{"compound": "low-cristobalite SiO2(101) (single-silanol coverage: 4.9 nm⁻²)", "system": "band of the antisymmetric Hf-Cl stretch of Cl bonded to Hf (one mode per cell) at the reacting site before the step O-HfCl3* + MeOH → O-HfCl2(OMe)* + HCl (earlier: HfCl4 binds at O-H and loses Cl as HCl), A_cell = 1.6 nm²", "method": "PBEsol", "remark": "not checked against measurements; less sure, as it couples to atoms that were held; rough, from few k-points", "infrared intensity (per cell, summed over both in-plane directions) [km/mol]": 140}